First-principles data

We ran r²SCAN on Co4AgIr (P4/mmm) and found that its net magnetic moment is 1.37 μB/atom. We ran r2SCAN+D3(BJ) on tetragonal W-Ti-Al compound WTi5Al2 (P-4m2) (remark: doubtful: it includes the strain energy of another functional's geometry) and found that its formation energy is -0.21 eV/atom. When monoclinic lutetium selenide (Lu6Se5) (C2/m) is calculated with r²SCAN, the bulk modulus is 80 GPa. We ran MACE-MPA-0 (machine-learned potential) on Ba3Si4 (Immm) and found that its volume is 28.5 Å³/atom. When Zr3TaC2 (C2/m) is calculated with r2SCAN+rVV10, the density of states within about 0.4 eV of the Fermi level is 0.556 states/eV per atom. When triclinic SnTeS4 (P-1) (-1% (100) biaxial strain) is calculated with r2SCAN+D3(BJ), the volume is 23.6 Å³/atom. We ran DFT-LDA on BeCu2GeS4 (Ama2) and found that its formation energy is -0.62 eV/atom. We ran r2SCAN+D3(BJ) on cubic Au-Cu compound AuCu (Pm-3m) (+2.4% biaxial strain in (001), no Poisson relaxation) and found that its density of states within about 0.2 eV of the Fermi level is 0.302 states/eV per atom and its mean Fermi velocity is 10.86 10⁵ m/s.